At the PBEsol on HSE06 geometries level, the point defect Ti_Al in wurtzite AlN (charge -1, spin 1, about C3v symmetry, nucleus: Al with 4 N at 1.89 to 1.93 Å, 4.73 Å from the atom with the most spin) shows an e²qQ/h of ²⁷Al of 2.55 MHz and an atomic spin population (Voronoi partitioning) of 0.003 electrons. According to PBEsol on HSE06 geometries, the point defect Os_Al in α-Al2O3 in No. 167 (charge +3, spin 1, about C1 symmetry, nucleus: Al with 6 O at 1.78 to 2.17 Å, 2.92 Å from the atom with the most spin) has an e²qQ/h of ²⁷Al of -4.57 MHz and an atomic spin population (Voronoi partitioning) of 0.006 electrons.